Simulation summary

hexagonal Sr-Mg-Cu compound SrMgCu<sub>2</sub> (P6<sub>3</sub>/mmc, no. 194), neutral point defect Cu<sub>Mg</sub>, 32-atom cell, from the pure elements by r²SCAN+SOC → E<sub>form</sub> 0.14 eV
MnFe2Ni (I4/mmm) by DFT-PBEsol (remark: doubtful) → c<sub>12</sub> 190.1 GPa, c<sub>13</sub> 129.8 GPa, c<sub>33</sub> 269.2 GPa, c<sub>44</sub> 163.9 GPa, highest spin moment of any atom 2.247 μ_B, Poisson's ratio from the Hill-averaged bulk and shear moduli 0.236
cubic ordered Hf<sub>0.5</sub>Zr<sub>0.5</sub>Cr<sub>2</sub> (F-43m, no. 216), point defect Ti<sub>Hf</sub>, 1 in 4 by MS2 → density of states N(E) averaged over approximately E<sub>F</sub> ± 0.4 eV 0.802 states/eV per atom
Nb3N (Pnma), Hf substituting for Nb (14-fold site), 1 in 24 by WC → density of states N(E) averaged over approximately E<sub>F</sub> ± 0.4 eV 0.564 states/eV per atom
AlGa3O4 (C2) by r²SCAN0 → theoretical E<sub>g</sub> 4.53 eV
Pd6NiCu (C2/m), neutral Pd vacancy (next to 3 Cu, 1 Ni and 8 Pd), 32-atom cell by hybrid DFT (HSE06) (remark: doubtful) → total magnetic moment per cell 11.47 μ_B
monoclinic ordered In<sub>0.2</sub>Ga<sub>0.4</sub>Al<sub>0.4</sub>Sb (Cm, no. 8), (0 1 0) surface plane, 8.8 Å film by HISS → theoretical E<sub>g</sub> 1.45 eV
SnGe3STeSe2 (Pm) by DFT-PBEsol → G<sub>Hill</sub> 28.07 GPa, VRH Young's modulus 70.06 GPa, highest Γ-point phonon frequency of the simulation cell 196.9 1/cm, Poisson's ratio from the Hill-averaged bulk and shear moduli 0.248, longitudinal wave velocity of the polycrystalline aggregate 3.799 km/s, isotropic aggregate V<sub>S</sub> 2.199 km/s
MgHgGa2Al2S6Se2 (P1) by hybrid DFT (HSE06) (remark: doubtful: it includes the strain energy of another functional's geometry) → formation energy -0.95 eV atom⁻¹
monoclinic ordered CsFeI<sub>2.5</sub>Br<sub>0.5</sub> (Cm, no. 8) by DFT-PBEsol → formation energy -0.92 eV atom⁻¹
monoclinic Bi1 S1 Sb1 Se1 Te1 (Pm, no. 6) by r²SCAN+D3(BJ) → V/N 29.3 Å³/atom
orthorhombic Y<sub>5</sub>ScGa<sub>2</sub>O<sub>2</sub> (yttrium scandium gallium oxide) (Amm2, no. 38) by DFT (r2SCAN) → formation energy -1.60 eV atom⁻¹
rhombohedral tin sesquiselenide (R-3c, no. 167) by vdW-DF-cx → theoretical E<sub>g</sub> 0.00 eV
tetragonal Ti-Zn-Al compound Ti<sub>5</sub>Zn<sub>4</sub>Al (P4/mmm, no. 123), (1 1 0) surface plane, 5.9 Å film by DFT-PBEsol → mean nearest-neighbor separation 2.709 Å, separation of the film's two opposite outermost atomic planes 4.077 Å, minimum interatomic distance 2.688 Å
orthorhombic Mg-Rh-Cu compound Mg<sub>5</sub>Rh<sub>6</sub>Cu (Immm, no. 71) by PET-MAD-S 1.6 (machine-learned potential) → G<sub>Hill</sub> 68.82 GPa, VRH Young's modulus 175.2 GPa, Poisson's ratio from the Hill-averaged bulk and shear moduli 0.273, longitudinal wave velocity of the polycrystalline aggregate 5.332 km/s, isotropic aggregate V<sub>S</sub> 2.980 km/s, Θ<sub>D</sub> (elastic) 406.6 K
tetragonal Ba<sub>2</sub>Ti<sub>5</sub>O<sub>9</sub> (barium titanium oxide) (P4/mmm, no. 123), neutral point defect V<sub>O</sub> (site 3 of 4), 32-atom cell, from the pure elements by DFT (r2SCAN) → E<sub>form</sub> 5.74 eV
Co2B (I4/mcm), Na substituting for Co, 1 in 16 by DFT (r2SCAN) → lattice parameter a 4.984 Å, unit-cell edge length c 4.264 Å, mean dopant-site bond length (CN = 15) 2.533 Å, relative change in mean atomic volume 2.632 %
HfTiSe4 (Imma), (110) surface, 10.3 Å film by HISS → theoretical E<sub>g</sub> 1.26 eV
triclinic S1 Sb2 Se1 Te1 (P1, no. 1), neutral point defect V<sub>S</sub> (site 1 of 3), 30-atom cell, from the pure elements by MACE-MPA-0+D3(BJ) (machine-learned potential) → E<sub>form</sub> 1.17 eV
monoclinic Pb3 Se2 Sn1 Te2 (Cm, no. 8) by DFT-PBEsol → Θ<sub>D</sub> (elastic) 197.1 K
trigonal Co-Pd compound Co<sub>4</sub>Pd (P-3m1, no. 164), (10-11) surface plane, 8.8 Å film by DFT-PBEsol → vacuum work function 4.79 eV
orthorhombic TiMo<sub>2</sub>Ge<sub>6</sub> (titanium molybdenum germanide) (C222, no. 21), neutral point defect Ti<sub>Ge</sub> (next to 5 Ge, 2 Mo and 3 Ti), 36-atom cell, from the pure elements by r²SCAN+SOC (remark: doubtful: it includes the strain energy of another functional's geometry) → E<sub>form</sub> -0.37 eV
tetragonal Mg<sub>2</sub>Pd<sub>4</sub>Pt<sub>2</sub>B (magnesium palladium platinum boride) (I4/mmm, no. 139) by optB86b-vdW (remark: doubtful: it includes the strain energy of another functional's geometry) → ΔE<sub>mix</sub> vs. Fm-3m Mg<sub>2</sub>Pt<sub>6</sub>B and Fm-3m Mg<sub>2</sub>Pd<sub>6</sub>B -15.39 meV per atom
rhombohedral Hf<sub>5</sub>ZrS<sub>3</sub> (hafnium zirconium sulfide) (R3, no. 146) by DFT (r2SCAN) → isotropic aggregate V<sub>S</sub> 2.519 km/s, Θ<sub>D</sub> (elastic) 311.1 K